DFT results

We ran DFT-r2SCAN on cobalt impurity atoms dissolved in titanium (Ti) (P6_3/mmc, hexagonal) (remark: this method missed its lab check; this route is in doubt) and found that its equilibrium activation energy of diffusion as an interstitial, from its most stable site is 0.98 eV.

When cobalt impurity atoms dissolved in titanium monocarbide (TiC) (Fm-3m, cubic) (rich limits from the elemental reference phases or the onset of spontaneous vacancy formation, neglecting secondary compound phases) is calculated with RPBE on r2SCAN geometries (remark: not checked against measurements), the equilibrium activation energy of diffusion as an interstitial, from its most stable site (Ti-rich) is 3.50 eV and the equilibrium activation energy of diffusion as an interstitial, from its most stable site (C-rich) is 4.00 eV.

When aluminum impurity atoms dissolved in molybdenum mononitride (MoN) (Pnma, orthorhombic) (rich limits from the elemental reference phases or the onset of spontaneous vacancy formation, neglecting secondary compound phases) is calculated with PBEsol on r2SCAN geometries (remark: not checked against measurements; the perfect host can distort, which makes this less sure; this route is in doubt), the equilibrium activation energy of diffusion as an interstitial, from its most stable site (Mo-rich) is 9.25 eV and the equilibrium activation energy of diffusion as an interstitial, from its most stable site (N-rich) is 10.32 eV.

We ran PBEsol on r2SCAN geometries on aluminum impurity atoms dissolved in dititanium nitride (Ti2N) (P4_2/mnm, tetragonal) (rich limits from the elemental reference phases or the onset of spontaneous vacancy formation, neglecting secondary compound phases) (remark: not checked against measurements) and found that its equilibrium activation energy of diffusion as an interstitial, from its most stable site (Ti-rich) is 2.72 eV and its equilibrium activation energy of diffusion as an interstitial, from its most stable site (N-rich) is 4.93 eV.

We ran DFT-r2SCAN on aluminum impurity atoms dissolved in Ta4N5 (I4/m, tetragonal) (rich limits from the elemental reference phases or the onset of spontaneous vacancy formation, neglecting secondary compound phases) (remark: not checked against measurements) and found that its equilibrium activation energy of diffusion as an interstitial, from its most stable site (Ta-rich) is 4.83 eV and its equilibrium activation energy of diffusion as an interstitial, from its most stable site (N-rich) is 6.78 eV.

When silver impurity atoms dissolved in tantalum mononitride (TaN) (P-6m2, hexagonal) (rich limits from the elemental reference phases or the onset of spontaneous vacancy formation, neglecting secondary compound phases) is calculated with RPBE on r2SCAN geometries (remark: not checked against measurements; a lower, disordered structure isn't counted; this route is in doubt), the equilibrium activation energy of diffusion as an interstitial, from its most stable site (Ta-rich) is 10.43 eV and the equilibrium activation energy of diffusion as an interstitial, from its most stable site (N-rich) is 12.32 eV.

When ruthenium impurity atoms dissolved in tungsten semicarbide (W2C) (P-31m, trigonal) (rich limits from the elemental reference phases or the onset of spontaneous vacancy formation, neglecting secondary compound phases) is calculated with DFT-r2SCAN (remark: not checked against measurements), the equilibrium activation energy of diffusion as an interstitial, from its most stable site (W-rich) is 5.25 eV and the equilibrium activation energy of diffusion as an interstitial, from its most stable site (C-rich) is 5.29 eV.

When tungsten impurity atoms dissolved in diniobium nitride (Nb2N) (P-31m, trigonal) (rich limits from the elemental reference phases or the onset of spontaneous vacancy formation, neglecting secondary compound phases) is calculated with DFT-r2SCAN (remark: not checked against measurements; a lower, disordered structure isn't counted; this route is in doubt), the equilibrium activation energy of diffusion as an interstitial, from its most stable site (Nb-rich) is 7.47 eV and the equilibrium activation energy of diffusion as an interstitial, from its most stable site (N-rich) is 9.05 eV.

When tantalum impurity atoms dissolved in hafnium mononitride (HfN) (Fm-3m, cubic) (rich limits from the elemental reference phases or the onset of spontaneous vacancy formation, neglecting secondary compound phases) is calculated with PBEsol on r2SCAN geometries (remark: not checked against measurements), the equilibrium activation energy of diffusion as an interstitial, from its most stable site (Hf-rich) is 12.07 eV and the equilibrium activation energy of diffusion as an interstitial, from its most stable site (N-rich) is 13.96 eV.

We ran PBEsol on r2SCAN geometries on nickel impurity atoms dissolved in molybdenum disilicide (MoSi2) (I4/mmm, tetragonal) (rich limits from the elemental reference phases or the onset of spontaneous vacancy formation, neglecting secondary compound phases) (remark: not checked against measurements; may not be converged with the cell's size; this route is in doubt) and found that its equilibrium activation energy of diffusion as an interstitial, from its most stable site (Mo-rich) is 4.51 eV and its equilibrium activation energy of diffusion as an interstitial, from its most stable site (Si-rich) is 4.94 eV.

We ran PBEsol on r2SCAN geometries on germanium impurity atoms dissolved in titanium disilicide (TiSi2) (Fddd, orthorhombic) (rich limits from the elemental reference phases or the onset of spontaneous vacancy formation, neglecting secondary compound phases) (remark: not checked against measurements) and found that its equilibrium activation energy of diffusion as an interstitial, from its most stable site (Ti-rich) is 3.98 eV and its equilibrium activation energy of diffusion as an interstitial, from its most stable site (Si-rich) is 2.97 eV.

When dissolved Cu in Ta2C (P-3m1) (rich limits set by the pure elements or spontaneous vacancies, ignoring other compounds) is calculated with optB86b-vdW on r2SCAN geometries (remark: not checked against measurements), the equilibrium activation energy of diffusion as an interstitial, from its most stable site (Ta-rich) is 3.89 eV and the equilibrium activation energy of diffusion as an interstitial, from its most stable site (C-rich) is 4.89 eV.